{"formula": "CaBiSe2Br", "sg": "C2/m", "xc": "a photodiode's simulation (drift-diffusion, with HSE06's gap and AMSET on r2SCAN's bands)", "photodiode f_3dB [GHz]": 0.83, "efficiency-bandwidth product [GHz]": 0.83, "saturation photocurrent density [A/cm²]": 88.6, "QE at 355 nm [%]": 100}
{"formula": "Ca₂HfO₄", "sg": "No. 61", "case": "wavelength: 193, thickness: 2000, diameter: 50, bias: 3, gap: HSE06, bands: semilocal, electron mobility: 50", "xc": "a photodiode's simulation (drift-diffusion from r2SCAN and HSE06, with an input set by hand)", "remark": "with an input set by hand", "photodiode f_3dB [GHz]": 3.53, "QE at 193 nm [%]": 100, "efficiency-bandwidth product [GHz]": 3.53, "saturation photocurrent density [A/cm²]": 656.3}
{"formula": "orthorhombic Cd₂SnO₄", "xc": "a photodiode's simulation (drift-diffusion, with HSE06's gap and AMSET on r2SCAN's bands)", "photodiode f_3dB [GHz]": 17.22, "efficiency-bandwidth product [GHz]": 17.22, "saturation photocurrent density [A/cm²]": 1830.4, "QE at 266 nm [%]": 100}
{"formula": "stannite Cu₂ZnSiTe₄", "xc": "a photodiode's simulation (drift-diffusion, with HSE06's gap and AMSET on r2SCAN's bands)", "photodiode f_3dB [GHz]": 40.79, "efficiency-bandwidth product [GHz]": 40.78, "saturation photocurrent density [A/cm²]": 2814.7, "QE at 630 nm [%]": 100}
{"formula": "ScSbS3", "sg": "Pnma", "case": "wavelength: 405, thickness: 400, diameter: 20, bias: 0.8, gap: HSE06, bands: semilocal", "xc": "a photodiode's simulation (drift-diffusion, with HSE06's gap and AMSET on r2SCAN's bands)", "photodiode f_3dB [GHz]": 12.18, "QE at 405 nm [%]": 99, "efficiency-bandwidth product [GHz]": 12.05, "saturation photocurrent density [A/cm²]": 4609.4}
{"formula": "KMgBO₃", "sg": "No. 198", "xc": "a photodiode's simulation (drift-diffusion, with HSE06's gap and AMSET on r2SCAN's bands)", "photodiode f_3dB [GHz]": 0.24, "efficiency-bandwidth product [GHz]": 0.01, "saturation photocurrent density [A/cm²]": 45.9, "QE at 193 nm [%]": 2}
{"formula": "Sn₃MoO₆", "sg": "No. 15", "xc": "a photodiode's simulation (drift-diffusion, with HSE06's gap and AMSET on r2SCAN's bands)", "photodiode f_3dB [GHz]": 2.75, "efficiency-bandwidth product [GHz]": 2.75, "saturation photocurrent density [A/cm²]": 1191.6}